First-principles data

r2SCAN+rVV10 run on tetragonal CeNi₉Si₂ in I4₁/amd finished: near-Fermi-level density of states (DOS, window half-width ≈ 0.4 eV) = 1.061 states/eV per atom
PBEsol+DMFT run on triclinic Cs₂Ti₂TeSe₃ in P1 (remark: doubtful: the run may have ended in a false, metastable or unconverged electronic or spin state) finished: largest paramagnetic-state d-shell local moment at long times = 0.959 μB, max. instantaneous d moment = 1.676 μB
HSE06 run on monoclinic BaAgAsTe₃ in P2₁/m finished: calculated electronic band gap = 0.54 eV
r2SCAN run on trigonal Tl₂ZrF₆ in P3̄m1, Cd substituting for Tl (CdTl), site fraction 1/6 finished: cell parameter a = 6.094 Å, c-axis length = 4.807 Å, mean distance between the dopant and its 12 nearest neighbours = 3.138 Å, relative change in volume per atom = -0.138 %
MACE-MPA-0 (machine-learned potential) run on rhombohedral CoNi₂Al₂ in R3̄m, (101̄1) surface plane, t_film = 9.1 Å (remark: doubtful: the cells may differ in a second way, such as a distortion that only some of them made, so their differences needn't come from the stated change) finished: E_surf = 1.81 J m-2
r2SCAN run on trigonal Ba₃Hf₂MoO₉ in P3̄m1, neutral vacancy on the O sublattice (VO) (next to 1 Hf and 1 Mo), 30 atoms per supercell finished: largest atomic spin magnetic moment = 1.659 μB
PET-OMat-S (machine-learned potential) run on TaPd5Al4 in P4/mmm finished: V/N = 14.9 Å³/atom
PBEsol run on monoclinic ordered Co₃Al₃.₅Ga₀.₅ in Pm finished: formation energy from the elements = -0.48 eV atom⁻¹